Relaxed structures from a DFT study of an ordered monolayer of the phosphonic acid C18H39O3P (R-PO(OH)2 → RPO3H* + ½ H2, R = octadecyl) on bare Nb(110)

They can include metastable forms, forms that only their symmetry keeps from distorting, and reference structures, such as a clean host or a free molecule. Many lattices were held, and may come from another functional. Learned potentials proposed many of the starting structures, and made any amorphous part.

A slab (36 C, 76 H, 20 Nb, 6 O and 2 P atoms), relaxed in rev-vdW-DF2 with the first 10 atoms held:
140
Lattice="2.8527 8.0686 0 -3.8036 2.6895 0 0 0 54" pbc="T T F"
Nb -1.902 1.345 1
Nb -2.853 4.034 1
Nb 0 4.034 1
Nb -0.951 6.724 1
Nb 1.902 6.724 1
Nb 0 0 3.329
Nb -0.951 2.69 3.329
Nb -1.902 5.379 3.329
Nb 0.951 5.379 3.329
Nb 0 8.069 3.329
Nb -0.018 4.044 5.649
Nb -0.956 6.702 5.58
Nb 1.931 6.727 5.638
Nb -1.885 1.357 5.677
Nb -2.87 4.038 5.695
Nb -0.009 8.013 7.762
Nb -1.895 5.41 7.862
Nb 0.986 5.371 7.925
Nb -0.917 2.72 8.004
Nb 2.809 8.097 8.023
O -0.328 9.226 9.654
O -1.386 4.246 9.818
O -0.668 1.322 9.941
O 0.901 5.379 10.165
H 0.15 2.383 10.748
H 0.993 6.747 10.697
P 0.832 9.033 10.654
P -0.226 4.541 10.804
O 0.362 3.182 11.344
O 0.924 7.609 11.281
H -2.368 3.005 11.847
H -1.057 6.402 12.015
C -2.376 1.941 12.131
C -0.773 5.378 12.302
H -0.58 9.763 12.351
H -1.695 4.884 12.644
H -0.437 1.876 13.104
H 1.226 5.806 13.062
C -1.487 1.648 13.348
C 0.268 5.393 13.427
H 1.321 8.638 13.582
H 0.476 4.36 13.759
H -1.989 3.523 14.322
H -0.415 7.265 14.27
C -1.894 2.452 14.585
C -0.223 6.229 14.611
H -2.9 2.136 14.923
H -1.203 5.839 14.954
H 0.107 2.636 15.381
H 1.732 6.635 15.436
C -0.893 2.311 15.733
C 0.755 6.242 15.783
H -0.784 1.242 16.002
H 0.949 5.202 16.111
H -1.433 4.175 16.692
H 0.077 8.108 16.653
C -1.274 3.116 16.976
C 0.276 7.068 16.977
H -0.696 6.671 17.332
H -2.25 2.758 17.36
H 0.742 3.405 17.707
H 2.247 7.468 17.767
C -0.233 3.044 18.093
C 1.277 7.073 18.132
H -0.07 1.988 18.381
H 1.479 6.03 18.445
H -0.8 4.909 19.035
H 0.627 8.932 19.036
C -0.618 3.857 19.329
C 0.829 7.888 19.345
H -1.585 3.485 19.725
H -0.135 7.491 19.72
H 1.395 4.193 20.047
H -0.03 0.199 20.091
C 0.43 3.815 20.44
C 1.858 7.879 20.475
H 0.617 2.763 20.733
H 2.057 6.833 20.781
H -1.609 1.672 21.398
H -0.158 5.675 21.378
C 0.036 4.625 21.674
C 1.443 8.694 21.7
H -0.927 4.243 22.069
H 0.482 8.305 22.092
H -3.207 3.685 22.419
H -1.757 7.672 22.39
C -0.363 0.607 22.814
C 1.085 4.596 22.784
H -2.522 6.236 23.079
H 2.691 7.628 23.113
H 0.481 6.453 23.72
H -0.97 2.464 23.75
C -0.765 1.416 24.046
C 0.684 5.405 24.017
H -0.275 5.015 24.414
H 1.13 9.092 24.444
H -1.114 8.477 24.732
H -2.561 4.487 24.759
C 1.734 5.388 25.127
C 0.287 1.396 25.155
H -3.306 3.037 25.442
H -1.86 7.03 25.421
H -0.339 3.238 26.107
H 1.105 7.235 26.067
C -0.12 2.191 26.395
C 1.324 6.19 26.362
H -1.071 1.783 26.792
H 0.372 5.784 26.76
H -1.922 5.29 27.11
H -0.48 9.295 27.079
C -2.869 4.868 27.502
C -1.428 8.874 27.471
H -2.64 3.821 27.781
H -1.197 7.828 27.755
H 1.704 8.007 28.427
H 0.265 3.999 28.464
C 0.511 2.957 28.747
C 1.95 6.966 28.713
H -0.428 2.523 29.144
H 1.009 6.532 29.109
H -2.723 2.059 29.436
H -1.305 6.115 29.465
C -0.802 9.667 29.822
C -2.237 5.658 29.853
H -1.973 4.617 30.122
H -0.535 8.626 30.089
H -0.59 0.689 30.799
H 0.83 4.752 30.826
C 1.12 3.722 31.107
C 2.551 7.726 31.076
H 0.203 3.247 31.504
H 1.632 7.25 31.468
H -2.125 2.882 31.818
H -0.701 6.95 31.839
C -3.044 2.386 32.174
C -1.618 6.455 32.201
H -1.341 5.44 32.528
H 0.086 9.438 32.497
H -3.397 2.936 33.06
H -1.969 7.01 33.085

A slab (36 C, 76 H, 20 Nb, 6 O and 2 P atoms), relaxed in rev-vdW-DF2 with the first 10 atoms held:
140
Lattice="2.8527 8.0686 0 -3.8036 2.6895 0 0 0 54" pbc="T T F"
Nb -1.902 1.345 1
Nb -2.853 4.034 1
Nb 0 4.034 1
Nb -0.951 6.724 1
Nb 1.902 6.724 1
Nb 0 0 3.329
Nb -0.951 2.69 3.329
Nb -1.902 5.379 3.329
Nb 0.951 5.379 3.329
Nb 0 8.069 3.329
Nb -2.845 4.026 5.612
Nb 0.006 4.047 5.613
Nb -0.951 6.733 5.657
Nb 1.897 6.733 5.664
Nb 0.944 9.403 5.663
Nb -3.757 2.664 7.831
Nb -0.833 2.696 7.893
Nb 0.902 5.418 7.855
Nb -1.983 5.39 7.975
Nb -0.027 8.066 8.024
O -0.335 9.556 9.791
O 0.437 6.546 9.901
O -0.897 2.58 10.091
O -1.885 5.516 10.117
H 1.216 7.655 10.681
P -2.009 1.759 10.763
H -0.157 3.696 10.859
P -0.588 5.832 10.856
O 1.423 8.457 11.281
O 0.066 4.522 11.427
H -2.676 3.655 12.007
H -1.067 7.842 12.058
C -2.48 2.604 12.281
C -0.91 6.791 12.354
H -0.584 10.253 12.629
H -1.895 6.431 12.697
H -0.423 2.79 12.983
H 1.112 6.99 13.135
C -1.41 2.495 13.378
C 0.119 6.66 13.483
H -1.318 1.444 13.7
H 0.22 5.599 13.768
H -1.873 4.424 14.245
H -0.457 8.536 14.405
C -1.741 3.377 14.581
C -0.282 7.486 14.708
H -2.718 3.071 15.007
H -1.254 7.121 15.097
H 0.297 3.659 15.243
H 1.733 7.804 15.42
C -0.67 3.322 15.668
C 0.763 7.447 15.823
H -0.511 2.27 15.977
H 0.935 6.399 16.133
H -1.182 5.214 16.587
H 0.196 9.331 16.731
C -1.007 4.165 16.896
C 0.389 8.286 17.045
H -1.968 3.816 17.325
H 1.031 4.483 17.55
H -0.567 7.918 17.466
H -0.436 0.569 17.712
C 0.072 4.126 17.977
C 1.46 8.272 18.136
H 0.252 3.076 18.28
H 1.652 7.227 18.45
H -0.463 6.008 18.9
H -1.95 2.087 19.047
C -0.277 4.96 19.208
C 1.098 9.112 19.36
H -1.235 4.599 19.634
H 0.145 8.743 19.789
H 1.755 5.302 19.868
H 0.276 1.402 20.018
C 0.799 4.934 20.292
C -0.677 1.032 20.445
H 0.989 3.888 20.599
H 2.371 8.056 20.757
H 0.238 6.812 21.21
H -1.237 2.913 21.36
C 0.436 5.768 21.52
C -1.04 1.868 21.671
H -0.517 5.395 21.946
H -1.992 1.497 22.099
H -1.342 8.834 22.184
H -2.815 4.926 22.331
C 1.512 5.759 22.606
C 0.038 1.856 22.756
H -2.084 7.404 22.91
H 0.241 0.811 23.061
H 0.923 7.625 23.532
H -0.541 3.726 23.682
C 1.134 6.582 23.838
C -0.332 2.682 23.987
H 0.185 6.193 24.258
H -1.281 2.299 24.412
H -0.653 9.67 24.516
H -2.115 5.766 24.655
C 2.204 6.579 24.93
C 0.743 2.675 25.072
H -1.38 8.225 25.228
H -2.841 4.319 25.366
H 1.578 8.429 25.866
H 0.123 4.522 26.019
C 1.808 7.387 26.165
C 0.355 3.479 26.312
H 0.864 6.978 26.579
H -0.586 3.069 26.731
H -2.848 2.456 26.864
H -1.443 6.612 26.997
C -0.932 10.088 27.264
C -2.377 6.174 27.403
H -0.683 9.046 27.545
H -2.128 5.132 27.68
H -0.683 1.139 28.225
H 0.737 5.294 28.374
C 2.44 8.172 28.51
C 1.004 4.256 28.653
H 1.512 7.719 28.914
H 0.077 3.805 29.059
H -2.238 3.311 29.221
H -0.818 7.459 29.36
C -3.158 2.831 29.612
C -1.735 6.974 29.75
H -0.014 9.866 29.88
H -1.442 5.937 30.006
H -0.132 1.905 30.59
H 1.293 6.037 30.749
C 0.185 0.883 30.868
C 1.612 5.012 31.015
H 2.135 8.453 31.269
H 0.712 4.508 31.415
H -1.646 4.162 31.59
H -0.214 8.276 31.731
C -2.549 3.645 31.957
C -1.118 7.763 32.1
H -2.244 2.637 32.284
H -0.817 6.751 32.421
H -2.907 4.19 32.844
H -1.469 8.306 32.991

A slab (36 C, 76 H, 20 Nb, 6 O and 2 P atoms), relaxed in rev-vdW-DF2 with the first 10 atoms held:
140
Lattice="2.8527 8.0686 0 -3.8036 2.6895 0 0 0 54" pbc="T T F"
Nb -1.902 1.345 1
Nb -2.853 4.034 1
Nb 0 4.034 1
Nb -0.951 6.724 1
Nb 1.902 6.724 1
Nb 0 0 3.329
Nb -0.951 2.69 3.329
Nb -1.902 5.379 3.329
Nb 0.951 5.379 3.329
Nb 0 8.069 3.329
Nb 1.903 6.724 5.646
Nb 0.951 9.384 5.589
Nb -2.825 4.036 5.657
Nb 0.007 4.048 5.672
Nb -0.975 6.706 5.683
Nb -0.92 2.625 7.753
Nb -0.046 8.097 7.806
Nb -0.872 10.656 7.894
Nb 0.943 5.397 8.019
Nb -1.901 5.402 8.076
O 1.411 7.36 9.494
O 0.263 2.616 9.75
O -0.445 5.046 9.902
O 0.171 9.321 10.496
P -0.28 3.702 10.706
H -0.351 6.217 10.822
P 0.881 8.011 10.825
H -2.116 2.41 10.915
O -1.642 3.294 11.33
O -0.108 6.977 11.474
H 0.014 0.883 11.754
H 1.607 4.652 11.787
C 0.813 3.961 12.108
C 2.1 8.251 12.117
H -2.502 5.671 12.276
H -1.209 9.968 12.267
H -0.331 5.429 13.231
H -1.805 1.684 13.288
C 0.164 4.46 13.408
C 1.487 8.751 13.435
H -0.617 3.753 13.739
H 0.667 8.081 13.753
H -1.742 7.921 14.107
H -3.233 4.012 14.165
C -0.302 0.747 14.536
C 1.219 4.63 14.506
H -0.878 10.483 14.741
H -2.157 6.33 14.759
H 0.349 6.324 15.534
H -1.137 2.414 15.634
C -0.803 1.378 15.835
C 0.69 5.298 15.776
H -0.207 4.756 16.137
H 1.154 8.901 16.192
H -2.624 4.556 16.547
H -1.152 8.53 16.505
C 0.257 1.39 16.937
C 1.734 5.354 16.893
H -3.266 3.037 17.188
H -1.773 7.012 17.165
H 1.014 7.141 17.885
H -0.435 3.169 17.956
C 1.271 6.096 18.148
C -0.183 2.119 18.205
H 0.333 5.638 18.522
H -1.12 1.666 18.586
H -1.983 5.209 18.916
H -0.54 9.207 18.875
C -2.931 4.789 19.31
C -1.487 8.782 19.264
H -1.255 7.736 19.546
H -2.704 3.74 19.584
H 1.68 7.923 20.232
H 0.249 3.927 20.289
C 1.895 6.872 20.511
C 0.464 2.875 20.562
H 0.941 6.461 20.897
H -0.49 2.465 20.952
H 0.098 9.932 21.231
H -1.328 5.926 21.273
C -0.86 9.535 21.624
C -2.286 5.531 21.668
H -0.655 8.485 21.91
H -2.084 4.48 21.952
H -0.51 0.625 22.58
H 0.922 4.689 22.628
C 1.121 3.637 22.912
C 2.543 7.642 22.866
H 0.162 3.246 23.306
H 1.584 7.25 23.259
H -2.101 2.617 23.579
H -0.668 6.675 23.622
C -3.061 2.229 23.975
C -1.629 6.289 24.019
H -1.434 5.237 24.305
H -0.012 9.246 24.264
H 0.152 1.393 24.927
H 1.588 5.452 24.974
C -3.454 3.032 25.216
C -2.02 7.09 25.26
H 2.243 8.023 25.614
H 0.823 4.014 25.657
H -1.44 3.386 25.927
H -0.006 7.441 25.971
C -2.4 2.998 26.324
C -0.966 7.051 26.366
H -2.203 1.948 26.613
H -0.768 5.999 26.65
H -2.992 4.852 27.275
H -1.555 8.9 27.329
C -2.796 3.801 27.564
C -1.359 7.847 27.611
H 0.047 0.723 27.957
H 1.484 4.768 28.004
H -0.787 4.163 28.287
H 0.652 8.2 28.326
C -1.747 3.766 28.676
C -0.306 7.804 28.718
H -1.545 2.714 28.957
H -0.106 6.751 28.995
H -2.358 5.608 29.639
H -0.915 9.642 29.689
C -2.155 4.556 29.92
C -0.703 8.591 29.967
H -3.115 4.158 30.305
H -1.656 8.188 30.365
H -0.16 4.938 30.658
H 1.302 8.974 30.672
C -1.112 4.522 31.038
C 0.355 8.562 31.07
H -0.896 3.47 31.304
H 0.574 7.511 31.339
H -3.126 2.323 32.082
H -1.742 6.35 32.053
C -1.548 5.289 32.286
C -0.058 9.337 32.321
H -2.477 4.868 32.706
H -0.97 8.907 32.77
H -0.779 5.254 33.075
H 0.731 9.32 33.089

A slab (36 C, 76 H, 20 Nb, 6 O and 2 P atoms), relaxed in rev-vdW-DF2 with the first 10 atoms held:
140
Lattice="2.8527 8.0686 0 -3.8036 2.6895 0 0 0 54" pbc="T T F"
Nb -1.902 1.345 1
Nb -2.853 4.034 1
Nb 0 4.034 1
Nb -0.951 6.724 1
Nb 1.902 6.724 1
Nb 0 0 3.329
Nb -0.951 2.69 3.329
Nb -1.902 5.379 3.329
Nb 0.951 5.379 3.329
Nb 0 8.069 3.329
Nb -2.82 4.027 5.645
Nb 0.019 4.037 5.648
Nb 1.885 6.735 5.64
Nb 0.929 9.378 5.602
Nb -0.973 6.732 5.672
Nb -0.952 2.598 7.724
Nb 0.964 5.445 7.887
Nb -1.872 5.422 7.999
Nb 2.78 8.064 7.988
Nb 0.029 8.089 8.069
O -1.26 3.87 9.54
O 1.237 4.091 9.785
O -3.533 2.71 10.178
O -0.174 8.289 10.294
P -0.073 3.734 10.532
H 0.158 1.437 10.661
H 0.867 7.266 10.926
P -0.78 9.501 11.03
O 0.01 2.31 11.191
O 1.505 6.64 11.42
H -0.583 5.758 11.685
C -0.487 4.705 11.985
H -1.506 4.365 12.247
H -1.731 1.718 12.407
C 0.056 9.603 12.624
H 1.508 4.671 12.844
H -0.006 8.58 13.044
H -3.339 3.564 13.206
C 0.465 4.516 13.169
H 0.401 3.473 13.529
C -3.332 2.549 13.643
H 0.165 6.515 13.915
H 2.275 7.691 13.895
C 0.142 5.48 14.308
H -1.419 2.742 14.631
H -0.896 5.311 14.657
C -2.472 2.542 14.91
H -1.663 8.234 15.135
H 0.378 9.591 15.345
H -2.92 4.565 15.543
C 1.104 5.371 15.488
H 1.093 4.336 15.885
C -2.903 3.546 15.98
H 0.767 7.383 16.2
H -0.139 0.646 16.296
C 0.775 6.353 16.61
H -0.94 3.727 16.866
H -0.257 6.169 16.969
C -1.978 3.529 17.198
H -1.029 9.161 17.433
H -1.962 2.507 17.628
C 1.742 6.287 17.789
H -2.374 5.551 17.866
H 1.749 5.259 18.204
C -2.355 4.528 18.292
H 1.385 8.305 18.481
H 0.417 1.639 18.64
C 1.399 7.278 18.899
H -0.365 4.687 19.129
H 0.369 7.088 19.257
C -1.396 4.491 19.483
H -0.408 10.106 19.725
H -1.375 3.466 19.904
C 2.365 7.227 20.081
H -1.763 6.51 20.176
H -1.425 8.89 20.5
C -1.746 5.483 20.593
H -0.856 1.177 20.768
H -2.776 5.29 20.951
C 2.017 8.219 21.188
H 0.252 5.626 21.415
H 0.987 8.025 21.547
C -0.777 5.433 21.775
H -2.643 2.989 22.012
H -0.76 4.406 22.191
C -3.672 2.795 22.369
H -1.134 7.451 22.473
H -0.801 9.837 22.787
C -1.12 6.423 22.889
H -0.24 2.122 23.061
H -2.149 6.233 23.248
C -0.22 1.095 23.479
H 0.88 6.558 23.709
H -1.25 0.898 23.835
C -0.15 6.369 24.069
H -2.029 3.933 24.308
H -0.136 5.342 24.485
C -3.059 3.738 24.662
H -0.503 8.387 24.769
H -3.042 2.711 25.08
C -0.49 7.359 25.183
H 0.37 3.065 25.351
H -1.52 7.17 25.543
C 0.389 2.038 25.77
H 1.51 7.494 26.004
H -0.643 1.842 26.122
C 0.48 7.302 26.363
H -1.424 4.877 26.609
H 0.495 6.273 26.774
C -2.457 4.683 26.959
H 0.13 9.317 27.077
H -2.442 3.658 27.379
C 0.139 8.285 27.482
H 0.977 4.013 27.641
H -0.892 8.096 27.838
C 0.984 2.987 28.061
H 2.136 8.411 28.308
H -0.053 2.797 28.399
C 1.106 8.212 28.663
H -0.84 5.811 28.934
H 1.123 7.176 29.056
C -1.881 5.627 29.265
H -2.104 2.143 29.413
H -1.883 4.604 29.689
C 0.763 9.173 29.8
H 1.59 4.962 29.939
H -0.266 8.973 30.155
C -2.252 6.628 30.359
H -0.098 1.246 30.626
H 0.5 3.778 30.657
C -1.121 1.018 30.979
H -0.292 6.688 31.322
H 1.766 8.043 31.344
C -1.351 6.54 31.59
H -1.523 3.002 31.794
C -1.493 1.951 32.13
H -1.434 5.55 32.07
H -1.618 7.298 32.343
H 0.363 9.775 32.532
H -0.77 1.885 32.958

A slab (18 C, 38 H, 12 Nb, 3 O and 1 P atoms), relaxed in rev-vdW-DF2 with the first 6 atoms held:
72
Lattice="0.9509 5.3791 0 -3.8036 2.6895 0 0 0 54" pbc="T T F"
Nb -1.902 1.345 1
Nb -2.853 4.034 1
Nb 0 4.034 1
Nb 0 0 3.329
Nb -0.951 2.689 3.329
Nb -1.902 5.379 3.329
Nb -2.863 4.03 5.671
Nb -0.006 4.036 5.661
Nb -0.952 6.723 5.66
Nb -1.915 5.376 7.805
Nb -0.963 2.69 7.989
Nb -3.78 2.718 8.093
O -0.704 2.769 10.224
O -3.719 3 10.221
H -1.363 4.239 10.484
O -2.046 4.988 10.454
P 0.28 1.728 10.766
C 0.201 1.641 12.569
H -0.112 5.27 12.598
H -1.94 1.394 12.891
H -2.662 3.839 12.883
H 0.24 2.674 12.963
C -0.997 0.862 13.123
C -0.857 0.623 14.627
H -1.129 4.219 14.645
H -3.691 2.81 14.815
H -1.993 5.683 15.134
H -0.798 1.594 15.159
C -1.024 5.154 15.232
H -2.034 3.031 16.676
C -0.777 4.792 16.697
H 0.189 4.255 16.777
C -1.881 3.929 17.309
H -2.842 4.481 17.281
H -0.655 5.718 17.294
C -1.585 3.485 18.741
H -1.919 7.122 18.69
H -0.628 2.927 18.757
C -2.687 2.616 19.348
H -3.639 3.183 19.362
H -1.421 4.376 19.379
H -1.415 1.555 20.742
H -2.711 5.768 20.692
C -2.367 2.123 20.76
H -2.182 2.993 21.421
H 0.34 4.512 21.396
C -2.516 6.628 21.363
H -3.487 4.379 22.699
H -1.241 5.535 22.73
C -2.187 6.112 22.764
H -0.432 3.129 23.395
C -3.29 5.242 23.366
H -1.987 6.971 23.434
H -2.023 4.153 24.744
H 0.487 5.69 24.725
C -2.966 4.734 24.771
C -0.27 1.184 25.38
H -1.216 1.762 25.396
H -2.765 5.598 25.435
C 0.049 0.699 26.794
H -2.806 2.817 26.78
H -0.279 4.329 26.768
H 0.238 1.574 27.445
C -0.101 5.215 27.41
H -1.055 5.78 27.409
H -1.077 2.99 28.824
C 0.21 4.754 28.835
H -2.638 6.885 28.834
C -0.895 3.888 29.439
H -1.846 4.442 29.498
H 0.38 5.64 29.475
H -0.639 3.552 30.456

A slab (18 C, 38 H, 12 Nb, 3 O and 1 P atoms), relaxed in rev-vdW-DF2 with the first 6 atoms held:
72
Lattice="0.9509 5.3791 0 -3.8036 2.6895 0 0 0 54" pbc="T T F"
Nb -1.902 1.345 1
Nb -2.853 4.034 1
Nb 0 4.034 1
Nb 0 0 3.329
Nb -0.951 2.689 3.329
Nb -1.902 5.379 3.329
Nb -2.85 4.039 5.661
Nb 0.005 4.049 5.665
Nb -0.957 6.711 5.666
Nb -0.948 2.693 7.713
Nb -1.899 5.386 8.083
Nb 0.937 5.362 8.1
O 0.772 5.498 10.198
O -1.799 5.217 10.257
P -0.454 5.04 11.001
H -3.253 5.776 10.978
O -0.248 3.516 11.424
H -1.713 1.65 12.176
C -0.561 5.997 12.516
H -3.165 3.441 12.735
H -1.448 5.656 13.081
C -0.245 0.58 13.379
H 0.828 4.951 13.817
H -0.327 2.635 14.02
C -0.27 1.633 14.488
H -1.929 4.259 14.791
H -1.192 1.522 15.091
C -2.852 4.25 15.405
H -2.847 3.275 15.931
H -2.766 6.352 15.899
C -2.781 5.38 16.431
H -0.641 5.24 16.722
H 0.101 2.696 17.044
C -1.558 5.28 17.343
H -2.353 2.01 17.801
H -1.592 4.318 17.89
C -1.432 6.425 18.347
H -0.241 0.879 18.597
H -2.339 6.465 18.98
C -1.144 0.93 19.236
H -0.956 3.037 19.69
H -0.228 5.348 19.785
C -0.991 2.074 20.237
H -2.649 4.591 20.476
H -1.891 2.125 20.878
C 0.253 1.951 21.117
H 0.438 4.056 21.572
H -3.585 3.678 21.664
C 0.405 3.094 22.119
H -1.253 5.636 22.375
H -0.499 3.143 22.756
C -2.161 5.669 23.008
H -2.969 2.396 23.471
H -2.187 4.704 23.55
C -2.039 6.811 24.016
H -0.844 1.334 24.307
H -2.953 6.842 24.641
C -1.764 1.342 24.923
H -1.672 3.45 25.388
H -0.824 5.754 25.462
C -1.694 2.486 25.934
H -3.361 5.107 26.299
H -2.629 2.502 26.527
C -0.498 2.424 26.884
H -0.464 4.539 27.313
H -0.515 1.467 27.441
C -0.474 3.587 27.877
H -2.134 6.263 28.291
H -1.418 3.589 28.451
C -3.091 6.241 28.838
H -3.102 5.323 29.448
H 0.699 4.411 29.528

A slab (18 C, 38 H, 12 Nb, 3 O and 1 P atoms), relaxed in rev-vdW-DF2 with the first 6 atoms held:
72
Lattice="0.9509 5.3791 0 -3.8036 2.6895 0 0 0 54" pbc="T T F"
Nb -1.902 1.345 1
Nb -2.853 4.034 1
Nb 0 4.034 1
Nb 0 0 3.329
Nb -0.951 2.689 3.329
Nb -1.902 5.379 3.329
Nb 0 4.029 5.7
Nb -2.828 4.05 5.67
Nb -0.985 6.685 5.654
Nb -0.963 2.59 7.839
Nb -0.019 0.045 7.919
Nb -1.889 5.387 8.101
O -1.311 3.881 9.732
O -2.57 6.836 9.825
H 0.146 1.682 10.418
P -0.047 3.786 10.621
O 0.083 2.311 11.215
H -0.463 5.835 11.685
C -0.227 4.826 12.067
H -2.848 2.387 12.343
H -1.122 4.473 12.61
C -2.786 7.542 12.962
H -2.619 6.537 13.394
H -0.152 1.511 13.624
C -0.04 0.51 14.08
H -1.704 3.252 14.397
H -0.009 5.712 14.672
C -2.628 3.186 15.005
H -2.57 2.208 15.523
H -2.648 5.288 15.515
C -2.624 4.311 16.039
H -0.485 4.263 16.363
H 0.25 1.579 16.639
C -1.412 4.26 16.969
H -1.352 6.371 17.439
H -1.411 3.294 17.51
C -1.357 5.404 17.979
H 0.784 5.316 18.284
H -2.281 5.404 18.589
C -0.137 5.332 18.898
H -0.994 2.065 19.356
H -0.15 4.369 19.445
C -1.007 1.101 19.902
H -2.668 3.695 20.198
H -0.976 6.497 20.518
C -3.588 3.713 20.815
H 0.309 3.134 21.273
H -3.602 2.749 21.361
C 0.299 2.17 21.819
H -1.36 4.789 22.118
H -0.62 2.185 22.436
C -2.281 4.788 22.733
H -2.225 6.897 23.21
H -2.283 3.82 23.27
C -2.221 5.928 23.748
H -0.077 5.891 24.069
H -3.145 5.922 24.358
C -1.005 5.873 24.673
H -1.923 2.602 25.146
H -0.998 4.904 25.208
C -1.93 1.636 25.688
H 0.204 1.606 26.071
H -1.92 7.007 26.27
C -0.741 1.595 26.649
H -0.758 3.708 27.084
H -0.745 0.635 27.204
C -0.745 2.755 27.645
H -2.404 5.474 28.052
H -1.688 2.733 28.221
C 0.445 2.744 28.603
H -3.348 4.516 29.214
H 0.417 3.604 29.291

A slab (36 C, 76 H, 28 Nb, 6 O and 2 P atoms), relaxed in rev-vdW-DF2 with the first 14 atoms held:
148
Lattice="4.7545 10.7582 0 -3.8036 2.6895 0 0 0 54" pbc="T T F"
Nb -1.902 1.345 1
Nb -2.853 4.034 1
Nb 0 4.034 1
Nb -0.951 6.724 1
Nb 1.902 6.724 1
Nb 0.951 9.413 1
Nb 3.804 9.413 1
Nb 0 0 3.329
Nb -0.951 2.689 3.329
Nb -1.902 5.379 3.329
Nb 0.951 5.379 3.329
Nb 0 8.069 3.329
Nb 2.853 8.069 3.329
Nb 1.902 10.758 3.329
Nb -2.848 4.04 5.588
Nb -0.003 4.067 5.637
Nb 1.866 6.702 5.659
Nb -0.983 6.758 5.689
Nb 0.969 9.388 5.687
Nb 3.834 9.391 5.689
Nb 2.859 12.078 5.663
Nb -0.875 2.69 7.768
Nb -1.966 5.432 7.799
Nb 2.814 7.963 7.803
Nb -3.705 2.721 7.895
Nb 1.96 10.744 8.01
Nb -0.138 8.107 8.119
Nb 0.876 5.406 8.151
O 2.561 9.261 9.655
O 1.307 12.142 9.708
O 0.572 5.544 10.315
O 0.049 8.069 10.32
P 3.824 9.245 10.551
H 0.139 9.71 10.855
H 1.617 4.34 11.046
P -0.008 6.739 11.106
H 3.433 11.445 11.172
O 0.109 10.583 11.368
O -1.513 6.473 11.548
C 3.708 10.552 11.766
H -2.713 2.836 11.853
H 1.998 6.777 12.3
H 2.852 10.33 12.428
C -3.563 2.749 12.555
C 0.947 6.827 12.632
H -0.033 2.194 12.672
H 0.658 8.966 12.866
H 0.745 5.895 13.192
H 1.409 12.651 13.222
C 0.129 1.348 13.368
C 0.742 8.073 13.504
H -1.545 4.343 13.575
H 2.855 8.283 13.894
H -0.767 1.302 14.018
H -0.21 7.998 14.059
C -2.442 4.316 14.223
H 1.166 3.773 14.276
C 1.91 8.298 14.471
H 1.66 10.446 14.505
H -2.288 3.479 14.933
C 1.253 2.938 14.999
H 1.98 7.457 15.188
C 1.806 9.621 15.232
H -0.429 5.89 15.358
H 3.937 9.933 15.459
H 0.313 2.941 15.586
C -1.374 5.887 15.937
H 0.897 9.618 15.865
H 2.204 5.347 15.997
C 3.03 9.927 16.096
H 2.78 12.079 16.116
H -1.283 5.045 16.652
C -1.502 7.196 16.714
H 3.181 9.107 16.826
C 2.925 11.256 16.846
H 0.3 0.823 17.092
H 0.616 7.465 17.073
H 1.358 4.499 17.294
H 2.015 11.251 17.476
C -0.613 0.807 17.719
C -0.328 7.469 17.652
H -0.571 9.618 17.685
H -0.857 2.958 17.754
H -0.237 6.636 18.378
C -0.451 8.789 18.411
H 4.29 10.74 18.444
C -0.733 2.129 18.479
H 1.674 9.079 18.707
H -2.412 5.12 18.785
H 2.424 6.095 19.015
H -1.66 2.121 19.086
C 0.747 9.082 19.314
H 0.507 11.232 19.335
C 0.462 2.426 19.386
H 0.228 4.579 19.415
H 0.865 8.256 20.044
H 0.581 1.599 20.115
C 0.337 3.749 20.143
C 0.635 10.408 20.066
H 2.763 10.704 20.344
H -1.345 6.728 20.479
H -0.599 3.746 20.735
H -0.287 10.407 20.68
C 1.84 10.704 20.957
H 1.61 12.856 20.983
C 1.52 4.039 21.067
H 1.287 6.191 21.098
H 1.966 9.878 21.686
C 1.727 12.028 21.712
C 1.394 5.361 21.825
H -2.18 5.899 21.796
H -0.902 1.559 22.021
H -0.289 8.331 22.154
H 0.798 12.028 22.316
H 0.458 5.358 22.416
C -1.833 1.561 22.62
H -2.035 3.715 22.635
C -1.224 8.336 22.747
H 2.376 7.801 22.777
C -1.954 2.889 23.37
H 3.033 11.494 23.351
C 2.469 6.97 23.505
H -1.121 7.507 23.475
H 0.165 3.126 23.75
H 0.79 9.901 23.832
H -2.902 2.903 23.941
H 1.533 6.981 24.096
C -0.786 3.169 24.316
H -0.961 5.321 24.273
C -0.144 9.925 24.426
H 3.465 9.39 24.45
C -0.891 4.517 25.031
H -0.725 2.36 25.072
C 3.574 8.563 25.18
H -0.057 9.095 25.156
H 1.243 4.781 25.415
H 1.9 11.497 25.444
H -1.837 4.556 25.601
H 2.654 8.581 25.796
C 0.287 4.797 25.965
H -0.137 0.252 26.098
C 0.987 11.524 26.067
H 0.194 5.781 26.451
H 0.352 4.035 26.76
H 1.094 10.7 26.797
C 0.909 12.859 26.807
H -2.946 2.28 27.418
H 3.837 10.204 27.477
